DFT results

Compound & Space group & Case & Theory & Remark & Result \\
\hline
monoclinic HfO2 & P21/c, #14 & substitutional carbon on the oxygen site (C(O)), charge -1, spin 1/2, on the O site with 4 Hf at a mean 2.20 Å, about C1 symmetry, nucleus: O with 4 Hf at 2.13 to 2.27 Å, 2.66 Å from the atom with the most spin & hybrid DFT (HSE06) & this charge is never the stable one & net p spin on the atom (in its PAW sphere) 0.019 electrons \\
orthorhombic TiSi2 & Fddd, #70 & free-standing 1.98 nm thick (111) film, slab of 32 atomic planes with two silicon-terminated surfaces, each cut 0.28 Å above the next silicon plane, indexed with a shortest and c longest & RPBE on rescaled r²SCAN geometries & this method missed its lab check on elements' work functions; partly reconstructed from the ideal cut & work function 4.88 eV \\
perovskite-phase CaTiO3 & - & coherent (001) film in the Pm phase at -1% in-plane strain, pseudocubic axes chosen so that a ≤ b & r²SCAN+rVV10 & not checked against measurements & lattice constant a 3.771 Å; lattice constant b 3.771 Å; lattice constant c 3.843 Å; volume per formula unit 54.63 Å³; mean bond angle at the anions that join octahedra 153.9 degrees; largest deviation of a cell angle from 90° 0.9 degrees \\
gas-phase reaction Ir(MeCp)(cod) → Ir(cod) + MeCp & - & cod: 1,5-cyclooctadiene & r²SCAN+rVV10//PBE0-D3(BJ) & not checked against measurements & reaction enthalpy at 298 K 447.9 kJ/mol \\
I adsorbed on clean Al(111), coverage 7.3 nm⁻² & - & reaction I(g) → I(surface), periodic surface cell, 0.83 nm² in area & RPBE//r²SCAN+rVV10 & r2SCAN+rVV10 missed its lab check; a rebuilt layer, which a real surface needn't reach & mean reaction energy (from zero up to this coverage) -1.95 eV \\
one Pd atom on free-standing graphene with a divacancy whose 4 rim atoms are each terminated by one H & - & at the saddle point for penetration through the sheet & r²SCAN+rVV10 & the spin state depends on the k-mesh & Hirshfeld moment of Pd 0.00 μB; net spin moment 0 μB \\
cubic Mo & Im-3m, #229 & free-standing 0.47 nm diameter [111] nanowire, periodic cell of 3 atoms, current parallel to the wire, at 300 K & PBEsol on rescaled r²SCAN geometries & not checked against measurements; the relaxation wasn't fully converged; functionals differ widely on its moments & ballistic conductance (Fermi level shifted by -0.2 eV) 6.03 G₀; ballistic conductance (Fermi level shifted by -0.1 eV) 6.60 G₀; ballistic conductance (Fermi level shifted by +0.1 eV) 6.98 G₀; ballistic conductance (Fermi level shifted by +0.2 eV) 6.70 G₀ \\
amorphous Al2O3 with 7.2 OH per nm² & - & surface O atom (bonded to 3 Al; 3.0 Å below the adsorbate-free surface's top heavy atom) beside reacted SiMeCl3 (split into CH3Cl2Si (on O) and Cl (with no bond to the surface)), coverage 0.90 per nm² & r²SCAN on r²SCAN+rVV10 geometries & one small patch, and a learned potential made the glass; the surface is metastable, as it has a lower form; other products may be lower & Bader charge of O (ground state) -1.66 e; Bader charge of O (with the core hole, counting its charge) -0.93 e \\
dissociative (e,2e) reaction of gas-phase LaO(OH) leading to neutral La(OH) and the O⁺ ion & - & - & CCSD(T)//ωB97X-D3(BJ) & not checked against measurements & thermochemical threshold energy at 0 K 20.63 eV \\
the aqueous equilibrium [MoO2(OH)2(H2O)] + H3PO4 ⇌ [MoO2(H2PO4)(OH)(H2O)2] & - & ligand, in any protonation state: phosphate & PBE0-D3(BJ)/SMD//B3LYP-D4 with 12 explicit outer waters & not checked against measurements, and ωB97M-V/SMD's mean absolute error on binding constants is 1.8 log units & log10 of the equilibrium constant at 25 °C 0.1 \\
V3CP & Cmcm & r2SCAN structure, axes a < c < b & LAK + Boltzmann transport with a constant mean free path & the same calculation in r2SCAN missed its lab check; so anisotropic that a polycrystal's value can lie far from the mean & apparent carrier density from the size of the mean Hall coefficient at 295 K 2.98 ×10²² cm⁻³; Hall mobility at 295 K per nm of mean free path 1.82 cm²/(V s) \\
gaseous ZnHMe & - & name: hydrido(methyl)zinc & binary-encounter-Bethe (BEB) theory on Hartree-Fock orbitals with an ωB97M-V threshold & not checked against measurements & electron-impact ionization rate coefficient (Maxwellian electrons, kT = 2 eV) 1.7e-16 m³/s; electron-impact ionization rate coefficient (Maxwellian electrons, kT = 3 eV) 1.4e-15 m³/s; electron-impact ionization rate coefficient (Maxwellian electrons, kT = 5 eV) 8.9e-15 m³/s; electron-impact ionization rate coefficient (Maxwellian electrons, kT = 10 eV) 4.6e-14 m³/s \\
H interstitial in a stack of amorphous SiO2 between two TiN(001) electrodes with 1.7 more O per nm² & - & separation of 2.0 Å from the electrode's top atomic plane facing interface 1, areal concentration 8.6×10¹³ cm⁻² & DFT-PBEsol & one site in one model; only its sign was checked against measurements & shift of the electron barrier (positive if the effective work function rises) 0.24 eV \\
a-InGaZnO4 obtained at a quenching rate of 270 K ps⁻¹ & - & In atom (bonded to 5 O; 2.66 Å from the defect) at interstitial H (charge +1; as a hydroxyl; nearest metals Zn at 2.5 Å, Zn at 2.5 Å, In at 2.7 Å, Ga at 3.0 Å and Ga at 3.0 Å) & DFT (r2SCAN) & not checked against measurements; a learned potential made the glass; without the cell's charged background, about 0.2 eV higher per unit of positive charge; with the core hole its sign may differ & initial-state In 1s binding-energy shift (relative to its element's mean in the defect-free film) 0.27 eV; initial-state In 1s binding-energy shift (relative to the same atom without the defect) 0.53 eV \\
Si monovacancy near the interface between HfO2 and Si(001) & - & Si side of interface 1 (upper Si(001) face adjoining HfO2), depth 4.6 Å, site with 4 Si neighbors & DFT (r2SCAN) & one site in one model; one charge is only metastable; the defect moves or rebonds away from this site; not converged with the cell's size; the same calculation in HSE06 missed its lab check & transition level above valence band of Si (-1/-2) 1.02 eV \\
the gas-phase dissociative ionization e⁻ + HfCp2(OH)2 → HfCp(OH)2 + Cp⁺ + 2 e⁻ & - & - & r²SCAN-D4//ωB97X-D3(BJ) & not checked against measurements & thermochemical threshold energy at 0 K 11.70 eV \\
gas-phase dissociation BCpCl2 → BCl2 + Cp & - & - & ωB97M-V//ωB97X-D3(BJ) & not checked against measurements & bond dissociation energy at 0 K 3.69 eV \\
one Sn atom on free-standing monolayer 1H-NbS2 with one S vacancy in the upper face & - & where it lands from below & rev-vdW-DF2 & the same calculation in r2SCAN+rVV10 missed its lab check & height above the sheet's mid-plane -3.22 Å \\
ZrO2:Tb (Pca2₁, 6.25% cation-site substitution, 1.56% of O sites vacant for charge balance) & - & cell and ions relaxed to zero stress, single Zr30Tb2O63 SQS cell, single-domain state, 1 along the long axis, 3 along P measured from the fluorite phase & DFT (LDA) & not checked against measurements & elastic constant C44 73 GPa; elastic constant C55 78 GPa; elastic constant C66 113 GPa \\
surface reaction BHCl2_ads → BCl2_ads + H_ads on single-crystal Rh(211) & - & - & rev-vdW-DF2 & this method missed its lab check & activation barrier from the adsorbed reactant 0.14 eV; energy of the transition state relative to the gas-phase reactant -1.93 eV \\
beta-Si3N4 & - & silicon-on-nitrogen antisite (Si(N)), +1 charge state, on the 3-fold coordinated N site (N–Si = 1.73 Å) & DFT (r2SCAN) & such values missed their lab check; the frozen core may make Si's shifts 10 to 20% too large & initial-state Si 2p binding-energy shift from the perfect crystal (one atom 0.0 Å from the defect's centre) -1.91 eV; initial-state Si 2p binding-energy shift from the perfect crystal (mean over 3 atoms 2.2 Å from the defect's centre) -0.15 eV; initial-state Si 2p binding-energy shift from the perfect crystal (mean over 3 atoms 2.9 Å from the defect's centre) 1.00 eV \\
hydrogen-terminated silicon (111) surface (one H per topmost atom) after uptake of 5.2 HCl per square nanometer & - & recoil ejection of SiCl3 from the surface, individual trajectory after a 6.102 eV surface-normal kick toward the vacuum on SiCl3 as a whole, linked to the slab by 1 Si–Si bond, its Si located 1.72 Å below the uppermost atom, 1.15 nm² cell at 0 K & r²SCAN molecular dynamics & - & force pulling the SiCl3 back (at 18.39 fs) 1.37 eV/Å; force pulling the SiCl3 back (at 35.99 fs) 1.75 eV/Å; force pulling the SiCl3 back (at 55.79 fs) 1.91 eV/Å; force pulling the SiCl3 back (at 77.79 fs) 1.96 eV/Å; force pulling the SiCl3 back (at 104.19 fs) 1.91 eV/Å; force pulling the SiCl3 back (at 137.19 fs) 1.81 eV/Å \\
the reaction N2* → 2 N* on Ir(111) & - & - & harmonic transition-state theory on RPBE//rev-vdW-DF2 & - & log10 of the forward rate constant in s⁻¹ (200 °C) -16.6; log10 of the forward rate constant in s⁻¹ (300 °C) -11.6; log10 of the forward rate constant in s⁻¹ (400 °C) -8.1; log10 of the backward rate constant in s⁻¹ (300 °C, per site at unit coverages) -7.3; log10 of the reaction probability per collision from the gas (300 °C) -26.1 \\
ZnF2(s) & P42/mnm & etch reaction ZnF2(s) + 2 CH3OH(g) → Zn(OCH3)2(g) + 2 HF(g) & r²SCAN+rVV10 & - & overall reaction energy per atom removed 3.63 eV \\
Ru(0001) with a quarter monolayer of atomic oxygen adsorbed at hcp hollows in a (2×2) arrangement & - & surface Ru atom (bonded to H and 9 Ru; 1.2 Å below the adsorbate-free surface's top heavy atom; one of 3 alike) beside intact adsorbed AlEt3, adsorbed at an areal density of 0.99/nm² & PBEsol ΔSCF on r²SCAN+rVV10 geometries & its lab check passed, but had no case like this & core-level Ru 3d5/2 binding energy (from the Fermi level, calibrated to one measured line) 279.63 eV; core-level Ru 3d5/2 binding-energy shift (relative to the substrate's own line) -0.36 eV \\
cubic BAs & - & substitutional zirconium on the boron site (Zr(B)), defect charge +1, Zr in a relaxed off-site position, scattering by free carriers excluded, 1e20 defects per cm³, at 300 K within the RTA & r²SCAN + T-matrix and Boltzmann transport & this method missed its lab check on dopants that give free carriers & phonon frequency (below which 50% of the heat is carried) 1.7 THz; phonon mean free path (below which 50% of the heat is carried) 960 nm \\
gaseous chloromethane (CH3Cl) & - & C atom (bonded to 3 H and Cl), free molecule & HSE06 ΔSCF on r²SCAN+rVV10 geometries & - & core-level C 1s binding energy (from the vacuum level, calibrated to one measured line) 292.55 eV; core-level C 1s binding-energy shift (relative to C bonded to 4 H in gaseous CH4) 1.71 eV \\
the gas-phase dissociative ionization e⁻ + GaMe(AsH3) → Ga(AsH3) + CH3⁺ + 2 e⁻ & - & - & r²SCAN-D4//ωB97X-D3(BJ) & not checked against measurements & thermochemical threshold energy at 0 K 12.49 eV \\
second transition state in the aqueous oxidation of the Si-H bond of Si(SiH3)(PH2)(OH)-H (a cluster model of silicon with phosphorus) by HO2⁻ & - & 3 further explicit waters, etchant at 1 mol/L, multistep oxidation; at this point: H-O forms, Si-H breaks, O-O breaks and H transfer & ωB97M-V/SMD//B3LYP-D4 & probably too high, as this functional overestimates saddles with a long O-O bond & Si-H Wiberg bond order (bond to the leaving group) 0.53; intrinsic atomic orbital charge on the central Si 1.02 e; intrinsic atomic orbital charge on the leaving H -0.18 e \\
single gas-phase pair of neutral Ti and Y atoms & - & lowest state found, positive when the dipole vector (− to +) points toward Y & scalar-relativistic r²SCAN & - & dipole moment (1.2 Å apart) 0.15 D; dipole moment (1.3 Å apart) 0.08 D; dipole moment (1.4 Å apart) 0.06 D; dipole moment (1.5 Å apart) -0.13 D; dipole moment (1.6 Å apart) 0.09 D; dipole moment (1.8 Å apart) 0.77 D \\
vacuum-separated Hf0.5Zr0.5O2 (111) slab containing 3 cation planes and constructed from the non-centrosymmetric orthorhombic structure (space group Pca2_1) & - & both faces modified, each with 4 × (2 F replacing one O) per 45 Å² cell, Hf and Zr occupying alternate planes, polar along c & one-shot HSE06 on r²SCAN+rVV10 orbitals and geometries & not checked against measurements; it may have no barrier to the lower form; only metastable; the k-mesh can miss a band edge & electron affinity (from the bulk band edge, polarization's positive face) 4.14 eV; electron affinity (from the bulk band edge, polarization's negative face) 3.97 eV \\
the gas-phase reaction CHICO → CHCO + I & - & - & rev-vdW-DF2//PBE0-D3(BJ) & - & reaction enthalpy at 298 K 226.9 kJ/mol \\